DFT results

compound & symmetry & case & observed & functional & remark & result \\
\hline
In$_3$Sb$_3$SeTe$_4$S$_4$ & No. 8 & - & - & MACE-MPA-0+D3(BJ) (machine-learned potential) & - & bulk modulus 32 GPa \\
(100) cotunnite-type CaH$_2$ surface & - & d$_{slab}$ = 5.9 Å & - & DFT-PBE & - & distance between the film's outermost nuclei 4.984 Å; shortest distance between two atoms 2.181 Å \\
(100) LaPd$_2$Sb$_2$ surface & No. 129 & d$_{slab}$ = 7.0 Å & - & DFT-PBEsol & - & work function 4.1 eV \\
Ca2InN & Cmcm & - & - & DFT-PBEsol & doubtful: differences from other cells or methods may come from unequal k-meshes, smearings or other settings & shear modulus (Hill average) 33.99 GPa; Young's modulus (Hill average) 82.70 GPa; Poisson's ratio (Hill average) 0.217; longitudinal speed of sound in a polycrystal 4.805 km/s; transverse speed of sound in a polycrystal 2.890 km/s; elastic Debye temperature 343.2 K \\
rock-salt CsCl & Fm-3m & (001) surface, 3.4 Å film & bulk CsCl (Pm-3m): band gap 8.3 eV & PBE+D3(BJ) & - & theoretical smallest direct gap 4.422 eV \\
InAlBN3 & Cm & Si substituting for N (site 1 of 6), 16.7% Si & - & WC & - & theoretical gap between filled and empty levels 0.000 eV \\
Ta2NbAlCN3 & Pmm2 & - & - & DFT-PBEsol & doubtful: it includes the strain energy of another functional's geometry & formation energy -1.0 eV/atom \\
ScSbS3 & - & sheet & - & DFT-PBE & - & theoretical widest gap near the Fermi level 1.455 eV; theoretical gap between filled and empty levels 1.455 eV \\
PdAl$_2$ & No. 225 & neutral N interstitial ($\mathrm{N_{i}}$), 48-atom host supercell & - & DFT-PBEsol & doubtful & density of states within about 0.4 eV of the Fermi level 0.334 states/eV per atom \\
Hg4S3Te & P-4m2 & Bi substituting for Hg (next to 4 S), 6.25% Bi & - & DFT-PBE & - & theoretical gap between filled and empty levels 0.000 eV \\
(11$\bar{2}$0) InGaN$_2$ surface & No. 156 & d$_{slab}$ = 5.0 Å & - & HSE06@PBE & - & electron affinity 4.5 eV \\
(010) WSiGe surface & No. 59 & d$_{slab}$ = 8.0 Å & - & DFT-PBE & doubtful: it includes the strain energy of another functional's geometry & surface energy 1.8 J/m2 \\